Simulation summary

Crystal & Symmetry & Case & Theory & Remark & Result & expt. \\
\hline
tetragonal calcium titanate perovskite & - & - & DFT (PBE) & - & D_calc 3.942 g cm⁻³; mean distance to the closest neighbouring atom 2.057 Å; unit-cell parameter a 5.409 Å; c 7.829 Å; ⟨d_NN⟩ (Ca site, 12-fold coordination) 2.739 Å & a = 5.498, c = 7.783 Å (tetragonal I4/mcm, high-temperature phase, above 1498 K transition); CaTiO3 (Pnma): density 4.1 g/cm³ (293 K) \\
NaK₄Cl₅ & #87 & external pressure of 4 GPa & DFT (PBE) & - & volume change -14.46 % & - \\
SnHfO₄ & #123 & external pressure of 8 GPa & DFT (r2SCAN) & - & theoretical E_gap 1.60 eV & - \\
HfZrSi2O8 & P2 & - & LAK & doubtful & reciprocal of the direction-averaged inverse hole effective mass 2.467 m₀ & - \\
TaW & Cmmm & +2.4% biaxial strain in the (001) plane & rev-vdW-DF2 & - & density of states within about 0.2 eV of the Fermi energy 0.723 states/eV per atom; mean carrier speed at the Fermi energy 6.589 10⁵ m/s; elastic strain energy 18.84 meV/atom; direction-averaged in-plane stress σ_ip (positive for tension) 7.534 GPa & - \\
Ta₂ZrSi₂Ge & #65 & external pressure of 15 GPa & MACE-MPA-0 (machine-learned potential) & - & cell volume per atom 15.6 Å^3/atom & - \\
GaLuO₃ & #194 & - & rSCAN & - & ΔE_f -2.97 eV per atom & - \\
Fe₄MnV & #187 & in the unit cell of NbMnFe₄ & DFT (PBE) & doubtful & density of states within about 0.4 eV of the Fermi energy 1.184 states/eV per atom; spin polarization near E_F -5.54 %; largest on-site spin moment 3.363 μ_B & - \\